Computed values

According to RPBE ΔSCF on r2SCAN+rVV10 geometries, a surface Ti atom (bonded to 8 Si, and to Cl and Ta of the adsorbate; level with the adsorbate-free surface's top heavy atom; one of 2 alike) beside intact adsorbed TaCl5 on bare C54-TiSi2(001) (coverage 0.64 per nm²) (remark: its lab check passed, but had no case like this; the thin slab distorts; the surface is metastable, as it has a lower form; at best metastable, as a reacted form is lower) has a Ti 2p3/2 CLS relative to the substrate component of 0.56 eV.